Computed values

## delafossite AgInO2 (R-3m), -1% biaxial strain in the (0001) plane
PET-MAD-S 1.6 (machine-learned potential) results
elastic strain energy: 1.840 meV/atom
average in-plane stress (tensile positive): -2.041 GPa

## CuCo2Ni (Pmm2), +2.25% shear strain between [100] and [001]
EAM (force field) results
elastic strain energy: 1.126 meV/atom
τ: 1.421 GPa

## LuBa2Cu3O6 (P4/mmm), -1.6% isotropic strain within the (001) plane
PBEsol results
elastic strain energy: 6.937 meV/atom
average in-plane stress (tensile positive): -5.133 GPa

## TiPdSi2 (Pmn21), ε_[100] = +2%, uniaxial
PET-MAD-S 1.6 (machine-learned potential) results
elastic strain energy: 2.084 meV/atom
uniaxial normal stress (compression negative): 2.331 GPa

## ZrSiC2 (R3m), ε_[0001] = +1.5%, uniaxial
PET-MAD-S 1.6+D3(BJ) (machine-learned potential) results
elastic strain energy: 2.698 meV/atom
uniaxial normal stress (compression negative): 4.420 GPa

## α-KHF2 (I4/mcm), +0.75% uniaxial strain along [110]
LDA results
elastic strain energy: 0.143 meV/atom
uniaxial normal stress (compression negative): 0.491 GPa

## MoGeSi (I4mm), +1% biaxial strain in the (001) plane
PBE results
elastic strain energy: 3.470 meV/atom
average in-plane stress (tensile positive): 3.986 GPa

## In2GaSe3 (C2/m), -1.5% isotropic strain within the (001) plane
LDA results
elastic strain energy: 2.245 meV/atom
average in-plane stress (tensile positive): -0.984 GPa

## ScInAl2O6 (R3), +2% isotropic strain within the (11-20) plane
PBEsol results
elastic strain energy: 7.619 meV/atom
average in-plane stress (tensile positive): 5.962 GPa

## Co2NiCu2Al5 (P4mm), +1.5% (001) biaxial strain, out-of-plane dimension fixed
PBEsol results
remark: doubtful
elastic strain energy: 5.703 meV/atom

## Ta3CN2 (C2/m), uniaxial [100] strain of +1%, laterally clamped
PET-OMAD-S (machine-learned potential) results
elastic strain energy: 1.688 meV/atom
uniaxial normal stress (compression negative): 4.965 GPa

## Ba2ZnBi2 (Ibam), +1.5% isotropic strain within the (010) plane
PBE results
elastic strain energy: 3.282 meV/atom
average in-plane stress (tensile positive): 0.892 GPa